Simulation summary

crystal; symmetry; theory; total magnetic moment per atom [μ_B/atom]
As7Cu9La2Mn3; P-6; DFT-r2SCAN; 0.23
CoPd4Zn5; P4/mmm; DFT-r2SCAN; 0.00
InO6SnSr2; P21/c; DFT-r2SCAN; 0.10
Cl18GdKNb6; R3; r2SCAN+rVV10; 0.27